Q: What does LDA give for GeS<sub>2</sub>Se<sub>4</sub>Sn<sub>7</sub>Te<sub>2</sub> (I4mm) (remark: doubtful: it includes the strain energy of another functional's geometry)?
A: The ΔE<sub>mix</sub> vs. P4mm Sn<sub>4</sub>SSe<sub>2</sub>Te and P4mm Ge<sub>4</sub>SSe<sub>2</sub>Te is 12.90 meV atom⁻¹.

Q: What does rMS-RPBEl give for SnGe7S2Se4Te2 (I4mm) (remark: doubtful: it includes the strain energy of another functional's geometry)?
A: The ΔE<sub>mix</sub> vs. P4mm Sn<sub>4</sub>SSe<sub>2</sub>Te and P4mm Ge<sub>4</sub>SSe<sub>2</sub>Te is -3.108 meV atom⁻¹.